Computed values

polar dissociation of an isolated Zr(SH)3 molecule to Zr(SH)2⁺ and SH⁻ by electron impact
functional: ωB97M-V//ωB97X-D3(BJ)
remark: not checked against measurements
thermochemical reaction threshold ΔE(0 K): 8.52 eV

the gas-phase dissociative ionization e⁻ + HCOOMe → CH2OCHO + H⁺ + 2 e⁻, parent molecule: methyl formate
functional: PBE0-D3(BJ)//ωB97X-D3(BJ)
thermochemical reaction threshold ΔE(0 K): 17.68 eV

dissociative electron attachment to gas-phase NiCl2(OH2) yielding Cl⁻ and NiCl(OH2)
functional: PBE0-D3(BJ)//ωB97X-D3(BJ)
remark: not checked against measurements
thermochemical reaction threshold ΔE(0 K): -0.09 eV

the gas-phase dissociative electron attachment e⁻ + BH(NH2)2 → BH(NH2)⁻ + NH2
functional: PBE0-D3(BJ)//ωB97X-D3(BJ)
remark: not checked against measurements
thermochemical reaction threshold ΔE(0 K): 5.67 eV

dissociative electron attachment to gas-phase AlHI yielding I⁻ and AlH
functional: ωB97M-V//ωB97X-D3(BJ)
remark: not checked against measurements
thermochemical reaction threshold ΔE(0 K): -0.93 eV

gas-phase dissociative ionization e⁻ + SiH(NHtBu)2 → Si(NHtBu)2 + H⁺ + 2 e⁻
functional: r2SCAN-D4//ωB97X-D3(BJ)
remark: not checked against measurements
thermochemical reaction threshold ΔE(0 K): 15.50 eV

gas-phase dissociative ionization e⁻ + HfF4(py) → HfF4⁺ + pyridine + 2 e⁻, py: pyridine
functional: B2GP-PLYP-D3(BJ)//ωB97X-D3(BJ)
remark: not checked against measurements
thermochemical reaction threshold ΔE(0 K): 15.46 eV

gas-phase dissociative electron attachment e⁻ + Ru(MeCp) → Ru + MeCp⁻
functional: PBE0-D3(BJ)//ωB97X-D3(BJ)
remark: not checked against measurements; an atom's spin-orbit lowering may be too small
thermochemical reaction threshold ΔE(0 K): 1.48 eV